DFT results

At the DFT (r2SCAN) level, the Y-Sc-Al compound YScAl (space group P-62m) shows an electrons per atom (filled shells, Y 4d) of 2.1, a band centre from the Fermi level (filled shells, Y 4d) of -1.35 eV, an electrons per atom (filled shells, Sc 3d) of 1.7, a band centre from the Fermi level (filled shells, Sc 3d) of -1.04 eV, an electrons per atom (filled shells, Al 3p) of 2.7 and a band centre from the Fermi level (filled shells, Al 3p) of -1.49 eV.

At the r²SCAN+rVV10 level, TlBaVSe4 (space group P21/m) shows an electrons per atom (filled shells, Tl 6s) of 1.9, a band centre from the valence band top (filled shells, Tl 6s) of -4.22 eV, an electrons per atom (filled shells, Tl 6p) of 0.9, an electrons per atom (filled shells, Ba 5p) of 6.0, a band centre from the valence band top (filled shells, Ba 5p) of -12.52 eV and an electrons per atom (filled shells, V 3d) of 3.8.